Calculated properties

Calculations on Ag1 Pd1 (P4/mmm) (3:3 superlattice) with r2SCAN yield a density of states within about 0.4 eV of the Fermi level of 0.859 states/eV per atom, a Drude plasma energy (mean over directions) of 5.447 eV, a Drude plasma energy (in the basal plane) of 5.783 eV, a Drude plasma energy (along c) of 4.705 eV, a resistivity times mean free path, ρλ (mean over directions) of 9.554 10⁻¹⁶ Ω m² and a resistivity times mean free path, ρλ (in the basal plane) of 8.102 10⁻¹⁶ Ω m².

Calculations on Cd1 Ge1 Ru3 Si1 (I4/mmm) (with the lattice vectors of Ru3ZnSiGe) with rev-vdW-DF2 yield a density of states within about 0.4 eV of the Fermi level of 0.540 states/eV per atom.

With PBEsol, we obtain for Al1 Ca4 In1 La2 O2 (I4/mmm) a density of states within about 0.4 eV of the Fermi level of 0.368 states/eV per atom, a shear modulus (Hill average) of 42.68 GPa, a Young's modulus (Hill average) of 103.8 GPa, a highest zone-centre vibration of the computed cell of 315.9 cm⁻¹, a Poisson's ratio (Hill average) of 0.216 and a longitudinal speed of sound in a polycrystal of 5.187 km/s.

Calculations on Ag6 Au2 Cu1 Sn3 (C2/m) with SOGGA yield a density of states within about 0.4 eV of the Fermi level of 0.303 states/eV per atom.

With PBEsol, we obtain for Al6 As4 Ga1 Sb3 (C2/m) a density of states within about 0.4 eV of the Fermi level of 0.360 states/eV per atom, a shear modulus (Hill average) of 28.09 GPa, a Young's modulus (Hill average) of 74.80 GPa, a Poisson's ratio (Hill average) of 0.331, a longitudinal speed of sound in a polycrystal of 4.608 km/s and a transverse speed of sound in a polycrystal of 2.314 km/s.

With r2SCAN, we obtain for Au1 Pt1 (P4/nmm) (4:4 superlattice) a density of states within about 0.4 eV of the Fermi level of 0.795 states/eV per atom.

Calculations on Al1 Fe1 Pt1 Ti1 (I-4m2) with vdW-DF-cx yield a density of states within about 0.4 eV of the Fermi level of 0.519 states/eV per atom, a spin polarisation near the Fermi level of 53.92 % and a largest spin moment on one atom of 1.083 μB.

With r2SCAN, we obtain for Zr3TiSe2Te6 (P2/m) (+2% biaxial strain in the (001) plane) a density of states within about 0.4 eV of the Fermi level of 0.296 states/eV per atom.

Calculations on Ca2 Pd1 Rh1 Zn1 (Cm) with r2SCAN yield a density of states within about 0.4 eV of the Fermi level of 0.372 states/eV per atom.

Calculations on PdAuIn2 (P-3m1) with TM yield a density of states within about 0.4 eV of the Fermi level of 0.403 states/eV per atom.

Calculations on Ag3 Au1 Nb1 (Cm) with r2SCAN+SOC yield a density of states within about 0.4 eV of the Fermi level of 0.732 states/eV per atom and an energy of mixing from NbAu4 and NbAg4 in the I4/m structure of -45.40 meV/atom.

With rVV10, we obtain for Nb3SeTe8 (C2/m) (+1.12% shear strain between [100] and [010]) a density of states within about 0.4 eV of the Fermi level of 0.725 states/eV per atom, an energy relative to the unstrained cell of 0.111 meV/atom and a shear stress of 0.111 GPa.

Calculations on CrRh2Pt (C2/m) with PBEsol yield a density of states within about 0.4 eV of the Fermi level of 1.027 states/eV per atom, a spin polarisation near the Fermi level of 43.61 % and a largest spin moment on one atom of 2.061 μB.

Calculations on Ag3 Ba4 Cu1 Mg4 (I4mm) with r2SCAN+SOC yield a density of states within about 0.4 eV of the Fermi level of 0.716 states/eV per atom.

Calculations on C1 N5 Y4 Zr2 (C2/m) with PBEsol yield a density of states within about 0.4 eV of the Fermi level of 0.167 states/eV per atom, a shear modulus (Hill average) of 139.0 GPa, a Young's modulus (Hill average) of 335.6 GPa, a highest zone-centre vibration of the computed cell of 586.8 cm⁻¹, an energy of mixing from Y2ZrN3 and Y2ZrC3 in the P-3m1 structure of 9.310 meV/atom and a Poisson's ratio (Hill average) of 0.207.

With vdW-DF-cx, we obtain for Hf1 Y4 Zn6 Zr1 (C2/m) a density of states within about 0.4 eV of the Fermi level of 0.902 states/eV per atom.

Calculations on Al1 B6 Zr2 (R-3m) with HSE06 yield a density of states within about 0.4 eV of the Fermi level of 0.131 states/eV per atom.

With r2SCAN+rVV10, we obtain for Al1 Ga1 Ir4 Y2 Zr2 (C222) a density of states within about 0.4 eV of the Fermi level of 0.655 states/eV per atom.

With r2SCAN, we obtain for Al3 Ga1 Rh4 Y2 (Amm2) a density of states within about 0.4 eV of the Fermi level of 0.459 states/eV per atom, a highest zone-centre vibration of the computed cell of 371.1 cm⁻¹ and an energy of mixing from YRh2Ga2 and YRh2Al2 in the I4/mmm structure of -5.358 meV/atom.

With PBEsol, we obtain for MnAlIn (Imma) (remark: not the ground state) a density of states within about 0.4 eV of the Fermi level of 0.609 states/eV per atom, a spin polarisation near the Fermi level of -17.85 %, a shear modulus (Hill average) of 63.31 GPa, a Young's modulus (Hill average) of 151.7 GPa, a highest zone-centre vibration of the computed cell of 330.3 cm⁻¹ and a largest spin moment on one atom of 1.707 μB.

Calculations on Al2 Mg5 Ti1 (C222) with LDA yield a density of states within about 0.4 eV of the Fermi level of 0.711 states/eV per atom and a largest spin moment on one atom of 0.000 μB.

Calculations on Ni2 Pd1 Ti2 (C2/m) with SOGGA11 yield a density of states within about 0.4 eV of the Fermi level of 0.936 states/eV per atom and a highest zone-centre vibration of the computed cell of 284.7 cm⁻¹.

Calculations on Co2RhNi3Mg6 (Immm) with BLYP yield a density of states within about 0.4 eV of the Fermi level of 0.982 states/eV per atom.

With rSCAN, we obtain for blue gold (AuIn2) a density of states within about 0.4 eV of the Fermi level of 0.320 states/eV per atom.